{"compound": "PtGaSi(1 0 1) slab", "space_group": "P4/nmm", "method": "PBE", "hydrogen adatom adsorption energy E_ad at the PBE level [eV]": -0.23, "E_ad for CO* at the PBE level [eV]": -0.54, "adsorption energy of H relative to that of CO (PBE) [eV]": 0.31}